{"compound": "Ba5Hg3O", "space_group": "P4/mmm", "system": "(001) surface", "method": "r²SCAN", "remark": "on the second side of (001), nearest to Ba", "energy of NH3's fragments side by side in r2SCAN [eV]": -1.21}
{"compound": "Ba4GeO3", "space_group": "Cmcm", "system": "(110) surface", "method": "r²SCAN", "remark": "on (110), nearest to Ba and O", "energy of NH3's fragments side by side in r2SCAN [eV]": -0.82}
{"compound": "Ni3Ce3Sb4(110) surface", "space_group": "No. 220", "method": "r²SCAN", "remark": "on (110), next to Ce and Ni", "energy of NH3's fragments side by side in r2SCAN [eV]": -0.81}
{"compound": "Co2HfGa", "space_group": "Fm-3m", "system": "(110) surface", "method": "r²SCAN", "remark": "on (110), next to Co and Hf", "energy of NH3's fragments side by side in r2SCAN [eV]": -1.97}